DFT results

| Compound | Case | Functional | Remark | Result |
|---|---|---|---|---|
| bare (0001) β-Si3N4 | surface N atom (bonded to H and 2 Si; 0.3 Å below the adsorbate-free surface's top heavy atom) beside reacted H2S (split into SH (on Si) and H (on N)), surface coverage 0.67 nm⁻² | r2SCAN ΔSCF on r2SCAN+rVV10 geometries | its lab check passed, but had no case like this; the surface is metastable, as it has a lower form; other products may be lower | core-level N 1s binding energy (from the vacuum level of the adsorbate-free surface, calibrated to one measured line) 403.32 eV; core-level N 1s binding-energy shift (relative to the substrate's own line) 0.69 eV; initial-state part of the N 1s shift (relative to the substrate's own line) 0.19 eV; final-state (screening) part of the N 1s shift (relative to the substrate's own line) 0.50 eV |
| (101) surface of α-cristobalite SiO2 with a single-silanol density of 4.9 nm⁻² | N atom (in C12H31MoN4; bonded to C and Mo) of the adsorbed product of the step O-H* + Mo(NtBu)2(NMe2)2 → O-Mo(NtBu)(NHtBu)(NMe2)2*, surface coverage 0.61 nm⁻² | HSE06 ΔSCF on r2SCAN+rVV10 geometries | its lab check passed, but had no case like this; the product may have lower forms | core-level N 1s binding energy (from the vacuum level of the adsorbate-free surface, calibrated to one measured line) 403.55 eV |
| (-111)-oriented monoclinic ZrO2 after surface hydroxylation (4.5 × 10¹⁴ OH/cm² in bridging sites) | N atom (in C4H12NSi; bonded to 2 C and Si, and to Zr of the surface) of the adsorbed product of the step O-H* + SiH2(NEt2)2 → O-SiH2(NEt2)* + HNEt2, surface coverage 0.75 nm⁻² | HSE06 ΔSCF on r2SCAN+rVV10 geometries | its lab check passed, but had no case like this; the product may have lower forms | core-level N 1s binding energy (from the vacuum level of the adsorbate-free surface, calibrated to one measured line) 403.61 eV |
| bare TiN(100) | N atom (in C6H18HfN3; bonded to 2 C and Hf, and to Ti of the surface; one of 2 alike) of the adsorbed product of the step Hf(NMe2)4 → Hf(NMe2)3* + NMe2*, coverage 0.86 per nm² | PBEsol ΔSCF on r2SCAN+rVV10 geometries | its lab check passed, but had no case like this; the program warned about the relaxation's electronic state; the product may have lower forms; the hole is probably overscreened in this small cell | core-level N 1s binding energy (from the Fermi level, calibrated to one measured line) 399.37 eV; core-level N 1s binding-energy shift (relative to the substrate's own line) 1.94 eV |
| NH2-terminated AlN(0001) with NH3 replacing NH2 on one in four of the top Al atoms | surface N atom (bonded to 2 H, N and Al; donating 2 H bonds to N; level with the adsorbate-free surface's top heavy atom) beside reacted F2 (split into HF (with H from the slab, with no bond to the surface) and F (on Al)), surface coverage 1.00 nm⁻² | r2SCAN ΔSCF on r2SCAN+rVV10 geometries | its lab check passed, but had no case like this; the slab has an unscreened polarization field; the slab's own field lowers the top's lines by roughly 0.55 eV against the substrate's; other products may be lower | core-level N 1s binding energy (from the vacuum level of the adsorbate-free surface, calibrated to one measured line) 404.21 eV; core-level N 1s binding-energy shift (relative to the substrate's own line) 3.51 eV; initial-state part of the N 1s shift (relative to the substrate's own line) 2.54 eV |
| bare CoSi2(111), ending in a Si-Co-Si trilayer | N atom (bonded to 2 C, and to Si of the surface) of intact adsorbed pyridine, coverage 0.91 per nm² | r2SCAN ΔSCF on r2SCAN+rVV10 geometries | its lab check passed, but had no case like this | core-level N 1s binding energy (from the Fermi level, calibrated to one measured line) 399.75 eV |
| Ge(100)-(2×1) with two H atoms per dimer, one at each end | N atom (in C2H6N; bonded to 2 C, and to Ge of the surface) of the adsorbed product of the step Ge-H* + SiMe3(NMe2) → Ge-NMe2* + SiHMe3, surface coverage 0.78 nm⁻² | HSE06 ΔSCF on r2SCAN+rVV10 geometries | the product may have lower forms | core-level N 1s binding energy (from the vacuum level of the adsorbate-free surface, calibrated to one measured line) 402.43 eV |
| OH-terminated amorphous InGaZnO4 (6.9 OH nm⁻²) | N atom (in C6H18HfN3; bonded to 2 C and Hf, and to Ga of the surface) of the adsorbed product of the step O-H* + Hf(NMe2)4 → O-Hf(NMe2)3* + HNMe2, surface coverage 0.86 nm⁻² | PBEsol ΔSCF on r2SCAN+rVV10 geometries | its lab check passed, but had no case like this; one small patch, and a learned potential made the glass; the surface is metastable, as it has a lower form; the product may have lower forms | core-level N 1s binding energy (from the vacuum level of the adsorbate-free surface, calibrated to one measured line) 403.51 eV |